Simulation summary

Q: What does LDA give for the (001) surface plane of ZrBi (space group No. 198) (11.5 Å thick film)?
A: The E_vac − E_F is 4.33 eV.

Q: What does PBEsol give for the (101) surface plane of CaNi₄Sn₂ (space group No. 140) (10.9 Å thick film)?
A: The E_vac − E_F is 4.03 eV.

Task: estimate the r²SCAN result for the (110) surface plane of Sc₃BC₃ (space group No. 123) (9.3 Å thick film).
Answer: E_vac − E_F 3.71 eV

Task: estimate the HSE06 result for the (100) surface plane of Pd₈Au (space group No. 139) (8.3 Å thick film).
Answer: E_vac − E_F 4.64 eV

Task: estimate the TM result for the (10-11) surface of Co2PdNi2 (space group R-3m) (6.6 Å film).
Answer: E_vac − E_F 4.75 eV

Q: What does TASK give for the (11-20) surface of Ca2LaN2 (space group R-3m) (7.4 Å film) (remark: doubtful)?
A: The E_vac − E_F is 1.50 eV.

Q: What does PBEsol give for the (100) surface of Pt2PdNi6 (space group P42/mnm) (7.7 Å film)?
A: The E_vac − E_F is 4.87 eV.

Q: What does r²SCAN give for the (001) surface plane of NiNbO₄ (space group No. 12) (18.4 Å thick film)?
A: The E_vac − E_F is 6.56 eV.

Q: What does LDA give for the (101̄1) surface plane of CeAl₂Ge₂ (space group No. 164) (9.7 Å thick film)?
A: The E_vac − E_F is 3.86 eV.

Task: estimate the PBEsol result for the (101̄0) surface plane of BaLa₂Se₃ (space group No. 164) (11.3 Å thick film).
Answer: E_vac − E_F 3.33 eV

Task: estimate the HSE06 result for the (100) surface of Mn2Zn5 (space group C2/c) (11.7 Å film) (remark: not the ground state).
Answer: E_vac − E_F 4.14 eV

Task: estimate the HSE06 result for a (100) film of YNi2Sb2 (about 9 Å thick (on the ordered crystal's own axes), with Fe for the outermost Ni) (remark: doubtful).
Answer: E_vac − E_F 4.26 eV

Task: estimate the r²SCAN result for the (110) surface of Ir4Co (space group I4/m) (8.4 Å film) (remark: doubtful).
Answer: E_vac − E_F 5.16 eV

Q: What does HSE06 give for the (100) surface of SrNi2Si (space group Pmmn) (6.0 Å film)?
A: The E_vac − E_F is 3.25 eV.

Q: What does PBEsol give for a (001) film of Sr₂Pd (~10 Å thick, outermost Sr replaced by Ca)?
A: The E_vac − E_F is 2.58 eV.

Q: What does r²SCAN give for the (100) surface of TiPtSi2 (space group Pmn21) (10.0 Å film)?
A: The E_vac − E_F is 4.37 eV.

Q: What does HSE12s give for a (110) film of MgZrZn₂ (~12 Å thick, outermost Mg replaced by Ag)?
A: The E_vac − E_F is 4.34 eV.

Task: estimate the WC result for the point defect As_{Se} (next to 1 Rh and 2 Sb) in a sheet of RhSbSe₄ (substituted fraction x = 1/24).
Answer: E_vac − E_F 5.55 eV

Q: What does r2SCAN+D3(BJ)-ATM give for the (112̄0) surface plane of LaYCu₂Si₂ (space group No. 164) (8.3 Å thick film) (remark: doubtful: the cells may differ in a second way, such as a distortion that only some of them made, so their differences needn't come from the stated change)?
A: The E_vac − E_F is 3.49 eV.

Q: What does HSE06 give for the (010) surface plane of Pb₃SSe₂ (space group No. 15) (6.4 Å thick film) (remark: doubtful)?
A: The E_vac − E_F is 4.42 eV.

Task: estimate the r2SCAN+rVV10 result for the (100) surface plane of CoAgAl₂ (space group No. 119) (9.1 Å thick film).
Answer: E_vac − E_F 4.58 eV

Q: What does r²SCAN give for the (101) surface plane of Ta₂Rh (space group No. 140) (11.9 Å thick film)?
A: The E_vac − E_F is 4.46 eV.

Task: estimate the HSE06 result for the (110) surface of YAgCuIn (space group F-43m) (4.8 Å film).
Answer: E_vac − E_F 3.52 eV

Task: estimate the LDA result for the (001) surface plane of RhIn₄ (space group No. 123) (6.0 Å thick film).
Answer: E_vac − E_F 4.36 eV

Task: estimate the PBEsol result for the (100) surface of RbMnSe2 (space group I-4m2) (7.9 Å film).
Answer: E_vac − E_F 4.20 eV

Q: What does HISS give for the (100) surface of Au2In2Bi (space group Cmc21) (8.6 Å film)?
A: The E_vac − E_F is 4.34 eV.

Q: What does MS-B86bl give for the (001) surface plane of In₃Se₂S₂ (space group No. 12) (13.3 Å thick film)?
A: The E_vac − E_F is 4.45 eV.

Task: estimate the HSE06 result for the (110) surface plane of Nb₅Mo₄Ru (space group No. 123) (9.0 Å thick film).
Answer: E_vac − E_F 4.54 eV

Q: What does r2SCAN+rVV10 give for the (100) surface of CaNiAsN (space group P4/nmm) (5.5 Å film)?
A: The E_vac − E_F is 3.24 eV.

Q: What does HSE06 give for a (100) film of VPd2 (about 12 Å thick)?
A: The E_vac − E_F is 4.22 eV.

Q: What does r²SCAN give for the (112̄0) surface plane of LaAu₂ZnAl₂ (space group No. 164) (8.8 Å thick film)?
A: The E_vac − E_F is 3.98 eV.

Task: estimate the r²SCAN result for the (10-10) surface of Mg3Rh2NiIn3 (space group P-62m) (13.1 Å film).
Answer: E_vac − E_F 4.12 eV